Calculations on the reaction Al(acac)I2* → AlI2* + acac* on Al/Cu-terminated θ-CuAl2(101) (acac: acetylacetonate) with harmonic transition-state theory on optB88-vdW//rev-vdW-DF2 (remark: the same calculation in rev-vdW-DF2 missed its lab check on barriers; the path may rise further; only an estimate, as no saddle converged) yield a log10(kf/s⁻¹) at 200 °C of 12.3, a log10(kf/s⁻¹) at 300 °C of 12.8, a log10(kf/s⁻¹) at 400 °C of 13.1 and a log₁₀ of the surface reaction probability per collision from the gas phase at 300 °C of 0.0.
Calculations on the band of the antisymmetric C-H stretch of CH3 bonded to C (4 modes per cell) at the reacting site after the step Ru(dmbd)(CO)3 → Ru(dmbd)(CO)2* + CO* (dmbd = 2,3-dimethylbutadiene) on clean Al(111) surface (cell area 1.1 nm²) with r²SCAN+rVV10 (remark: such values missed their lab check in r2SCAN+rVV10; the product may have lower forms) yield a lowest harmonic frequency in the band of 3057 cm-1 and a harmonic wave number of the uppermost mode in the band of 3116 cm-1.
Calculations on the reaction Ga* + 3 F* + 2 H(Me2amd)(g) → Ga vacancy + GaF(Me2amd)2(g) + 2 HF(g) (Me2amd = N,N'-dimethylacetamidinate) at a top Ga atom (originally bonded to 5 F) on amorphous GaF3 (1.39 nm² surface cell) with r²SCAN+rVV10 (remark: this method missed its lab check on which materials etch; one site of one small amorphous model) yield an overall ΔE per removed atom of 2.63 eV.
Calculations on an O atom (bonded to 2 Al at 1.75 to 1.76 Å and 1 Ga at 1.94 Å; 3.9 Å from the defect's centre; 1.2 Å into the amorphous Al2O3 from the interface) at an O vacancy with 2 N in place of 2 O beside it (charge +2; 0.8 Å into the amorphous InGaZnO4 from the interface) in a stack of amorphous Al2O3 on amorphous InGaZnO4 with PBEsol ΔSCF on HSE06 geometries (remark: atoms' shifts narrowly missed their lab check; one small model of the interface; includes a wider rearrangement of the stack) yield an O 1s core-level shift with respect to the mean binding energy in the interior of a-Al2O3 without the defect of 0.33 eV, an O 1s core-level shift in the initial-state approximation, relative to the average for atoms inside the amorphous Al2O3 in the absence of the defect of 0.63 eV and a final-state contribution to the O 1s core-level shift relative to the mean line inside defect-free amorphous Al2O3 of -0.30 eV.